compound; method; remark; result
Fm-3m Au(111) on F-43m CuI(111)A, fit 3; r²SCAN+rVV10; this method failed a lab check: work of separation; interfacial work of separation 0.942 J/m^2
R-3m Bi3Se4(0001) on R-3c Al2O3(0001); r²SCAN+rVV10; this method failed a lab check: work of separation; interfacial work of separation 0.481 J/m^2
Pnma LaScO3(100) on a Pnma LaFeO3(100) substrate; r²SCAN+rVV10; -; "interfacial work of separation 2.80 J/m^2; minimum interfacial distance 2.02 Å; dipole-induced potential shift at the interface -0.385 eV"
Fm-3m LaS(100) on a Pm-3m ScPt3(100) substrate, lattice match 2; r²SCAN+rVV10; -; "interfacial work of separation 3.20 J/m^2; minimum interfacial distance 3.02 Å; work function of LaS minus that of ScPt3 -3.09 eV"
R-3m KSmS2(10-14) on a Fm-3m PbS(100) substrate; r²SCAN+rVV10; -; "interfacial work of separation 0.887 J/m^2; minimum interfacial distance 2.83 Å; dipole-induced potential shift at the interface -0.554 eV"
Pbcn CaB2O4(001) on a F-43m InP(110) substrate; r²SCAN+rVV10; -; "interfacial work of separation 0.435 J/m^2; minimum interfacial distance 2.22 Å; dipole-induced potential shift at the interface -0.792 eV"
P63/mmc V2AlC(10-10) on P42/mnm ZnF2(100); r²SCAN+rVV10; this method failed a lab check: work of separation; interfacial work of separation 0.914 J/m^2
P6_3/mmc Sr(0001) on a P6_3/mcm Ti5Si3(0001) substrate; r²SCAN+rVV10; -; "interfacial work of separation 1.99 J/m^2; minimum interfacial distance 3.24 Å; work function of Sr minus that of Ti5Si3 -1.62 eV"